{"formula": "Cu5O10V2 (001) surface", "sg": "P21/c", "case": "terminated by Cu over 2 O, CuO and CuVO, from the bulk band edges", "xc": "r2SCAN meta-GGA", "CBM depth below vacuum [eV]": 5.48}